[ωB97M-V//ωB97X-D3(BJ)] gaseous TiF(OH), name: fluoro(hydroxo)titanium: change in cation energy upon geometry optimization from the neutral structure = -0.21 eV, energy change on structural relaxation of the anion after vertical electron attachment = -0.05 eV